crystal & space group & case & theory & ħω_p (r2SCAN, incl. any SOC correction) [eV] \\
\hline
Ga4Ta2Y & #139 & - & the bands' velocities (r2SCAN, with PBEsol's spin-orbit correction) & 3.48 \\
ZrSi2-type LuGe2 & - & - & the bands' velocities (r2SCAN, with PBEsol's spin-orbit correction) & 5.72 \\
tantalum heminitride & #164 & spin-orbit: if heavy & the bands' velocities (r2SCAN, with PBEsol's spin-orbit correction) & 6.14 \\
Zr2AsTe2 & #166 & spin-orbit: if heavy & the bands' velocities (r2SCAN, with PBEsol's spin-orbit correction) & 3.37 \\
Pb3Zr5O & #193 & - & the bands' velocities (r2SCAN, with PBEsol's spin-orbit correction) & 2.71 \\
NaHgIn4 & Cmmm & - & the bands' velocities (r2SCAN, with PBEsol's spin-orbit correction) & 7.11 \\
Si5Te6 & #166 & - & the bands' velocities (r2SCAN, with PBEsol's spin-orbit correction) & 2.79 \\
In5Te6 & #12 & - & the bands' velocities (r2SCAN, with PBEsol's spin-orbit correction) & 3.85 \\
ThSc4 & Cmmm & - & the bands' velocities (r2SCAN, with PBEsol's spin-orbit correction) & 2.90 \\
ditantalum carbide & #162 & - & the bands' velocities (r2SCAN, with PBEsol's spin-orbit correction) & 2.70 \\
MgPd2Sn2 & P-3m1 & spin-orbit: if heavy & the bands' velocities (r2SCAN, with PBEsol's spin-orbit correction) & 4.76 \\
tungsten hemiboride & #87 & spin-orbit: if heavy & the bands' velocities (r2SCAN, with PBEsol's spin-orbit correction) & 4.91 \\
rock-salt HfN & Fm-3m & spin-orbit: if heavy & the bands' velocities (r2SCAN, with PBEsol's spin-orbit correction) & 9.17 \\
AlTaHfC & #186 & spin-orbit: if heavy & the bands' velocities (r2SCAN, with PBEsol's spin-orbit correction) & 3.87 \\
W3Ta4Ti & #47 & - & the bands' velocities (r2SCAN, with PBEsol's spin-orbit correction) & 5.38 \\
Zn2PtSc3 & #164 & - & the bands' velocities (r2SCAN, with PBEsol's spin-orbit correction) & 3.85 \\
Hf4N & Pm-3m & - & the bands' velocities (r2SCAN, with PBEsol's spin-orbit correction) & 3.94 \\